r2SCAN predicts that Zn2SnGeP4 (space group #82) has a one-dimensional rms displacement of Zn atoms at 298 K of 0.097 angstrom, a one-dimensional rms displacement of Sn atoms at 298 K of 0.084 angstrom, a one-dimensional rms displacement of Ge atoms at 298 K of 0.081 angstrom and a one-dimensional rms displacement of P atoms at 298 K of 0.083 angstrom.